## a-In-Zn-O (cation ratio In:Zn = 2:1), In atom (bonded to 5 O; 2.94 Å from the defect) at interstitial H (charge -1; as H on metal; nearest metals Zn at 1.6 Å, Zn at 1.8 Å, Zn at 2.9 Å, In at 2.9 Å and In at 3.1 Å)
LAK on r2SCAN geometries results
remark: such values missed their lab check, which had only other elements; a learned potential made the glass; usually not the lowest form at this charge
quadrupole coupling C_Q of ¹¹⁵In: 134 MHz

## a-In-Ga-O (cation ratio In:Ga = 2:1), In atom (bonded to 6 O; 3.87 Å from the defect) at an O vacancy holding one H (charge +1; as H on metal; the missing O was bonded to 1 In and 2 Ga; nearest metals In at 1.6 Å, Ga at 1.9 Å, Ga at 3.2 Å, In at 3.2 Å and Ga at 3.3 Å)
LAK on r2SCAN geometries results
remark: such values missed their lab check, which had only other elements; a learned potential made the glass; includes a lasting rearrangement of the glass
quadrupole coupling C_Q of ¹¹⁵In: 356 MHz